Calculated properties

* Ga3Al2As5 (Cm, No. 8), germanium-on-gallium substitution (site 1 of 3), 1 of 9 replaced: r²SCAN (remark: doubtful) substitution energy 1.63 eV